PBEsol gives Cd5SSe3Te (space group R3m, rhombohedral) (-2.4% uniaxial strain along [11-20]) a volume of 28.3 Å³ per atom.
HSE06 gives Na2Ca2PAs (space group P4mm, tetragonal) a volume of 29.3 Å³ per atom.
MACE-MPA-0 (machine-learned potential) predicts that Na2AuCuTe2 (space group P-6m2, hexagonal) has a formation energy of -0.52 eV per atom.
PBEsol predicts that CsRbLi2Zn2O4 (space group C222, orthorhombic) has a formation energy of -1.55 eV per atom.
PET-MAD-S 1.6 (machine-learned potential) predicts that V2SiMoC4 (space group P3m1, trigonal) (-1.5% biaxial strain in the (0001) plane, other dimensions held) (remark: without LO-TO splitting) has a highest zone-center phonon frequency of 813 cm⁻¹.
PBEsol predicts that CaYAgSe3 (space group Cmcm, orthorhombic) has a mean electron effective mass of 0.91 electron masses.
MS2 gives CrN2 (space group P-6m2, hexagonal) a formation energy of -0.25 eV per atom.
MACE-MPA-0 (machine-learned potential) predicts that In3GaO6 (space group R3, rhombohedral) has a lowest optical phonon at the zone centre (negative if imaginary) of 121.0 cm⁻¹.
vdW-DF gives Sr2AuAs (space group Fm-3m, cubic) a volume of 29.5 Å³ per atom.
HSE06 predicts that RbMg4P2As (space group P4/mmm, tetragonal) has a volume of 25.2 Å³ per atom.
DD-RSH-CAM gives InAlSb2 (space group P-4m2, tetragonal) (+1.6% biaxial strain in the (001) plane) (remark: doubtful: the k-mesh, or the interpolation on it, may be too coarse) a calculated band gap of 0.91 eV.
PBEsol gives RaSrBr4 (space group R-3m, rhombohedral) (+3% biaxial strain in the (0001) plane) a lowest optical phonon at the zone centre (negative if imaginary) of 38.95 cm⁻¹, a mean electronic relative permittivity of 3.346, a long-wavelength refractive index (mean over directions) of 1.829 and a birefringence (extraordinary less ordinary index) of -0.010.
r2SCAN predicts that Ta3Au2 (space group I4/mmm, tetragonal) has a lattice constant a of 3.381 Å, a lattice constant c of 15.35 Å, a density of 17.73 g/cm³, a mean distance to the nearest neighbour of 2.828 Å and a mean distance from Au to its 14 nearest neighbours of 3.024 Å.
HSE06 gives TaRuAl (space group I4mm, tetragonal) (on the lattice of MoRuAl) a density of states within about 0.2 eV of the Fermi level of 0.464 states/eV per atom and a mean Fermi velocity of 3.752 10⁵ m/s.
HSE06 predicts that Sn3Te4 (space group R-3m, rhombohedral) (remark: doubtful: it includes the strain energy of another functional's geometry) has a formation energy of -0.21 eV per atom.
HSE06 predicts that TiPd2 (space group I4/mmm) (+1% uniaxial strain along [100]) has a density of states within about 0.2 eV of the Fermi level of 0.410 states/eV per atom, a mean Fermi velocity of 4.267 10⁵ m/s and a uniaxial stress, positive in tension of -2.380 GPa.
r2SCAN gives Ba2MnZn2As2O2 (space group I4/mmm) (-1% biaxial strain in the (001) plane) a strain normal to the (001) plane of 0.978 %.
HSE06 predicts that SiGe3O8 (space group P-4) (+1.2% biaxial strain in the (001) plane) has a calculated band gap of 6.15 eV.
HSE06 predicts that PtSi2 (space group Pnnm) has a volume of 15.7 Å³ per atom.
r2SCAN predicts that BeCdSn2Bi4 (space group I-4) has a lowest optical phonon at the zone centre (negative if imaginary) of 31.04 cm⁻¹.
HSE06 gives HfTiSi (space group I4/mmm, tetragonal) (remark: doubtful: it includes the strain energy of another functional's geometry) an energy relative to the P-62m structure of 61.81 meV/atom.
PBEsol gives Na2HgTe (space group Fm-3m, cubic) a mean electron effective mass of 0.19 electron masses.
MACE-MPA-0 (machine-learned potential) gives Ga5N2As3 (space group Imm2) a formation energy of -0.19 eV per atom.
r2SCAN gives FePtAgNi5 (space group P4/mmm, tetragonal) a lowest optical phonon at the zone centre (negative if imaginary) of 105.0 cm⁻¹.
HSE06 gives ScTiRh4Ge4 (space group Cmmm, orthorhombic) a volume of 16.1 Å³ per atom.
PBEsol gives Cs2SiP2 (space group Ibam, orthorhombic) a mean electronic relative permittivity of 5.854 and a long-wavelength refractive index (mean over directions) of 2.420.
HSE06 predicts that LaTaGe (space group P4/nmm, tetragonal) (on the lattice of LaZrGe) has a density of states within about 0.2 eV of the Fermi level of 0.670 states/eV per atom.
r2SCAN gives Ti2TaNbCu8 (space group C2/m, monoclinic) (+2% biaxial strain in the (010) plane) a longest distance from Ta to its first shell of neighbours of 2.796 Å and a strain normal to the (010) plane of -1.087 %.
r2SCAN gives AuGa (space group P63/mmc, hexagonal) (remark: without LO-TO splitting) a highest zone-center phonon frequency of 156 cm⁻¹.
PET-OMat-S (machine-learned potential) predicts that MnCr2Se4 (space group P-1, triclinic) (-3% biaxial strain in the (001) plane) (remark: doubtful) has a highest zone-centre vibration of the computed cell of 270.0 cm⁻¹, an energy relative to the unstrained cell of 12.30 meV/atom and a mean in-plane stress, positive in tension of -3.279 GPa.
rVV10 gives Ti3SO5 (space group P31m, trigonal) (remark: doubtful) a mean electron effective mass of 1.88 electron masses.
r²SCAN+SOC predicts that CaTlSbBr6 (space group P312, trigonal) has a hole mass (harmonic mean over directions) of 1.713 m_e.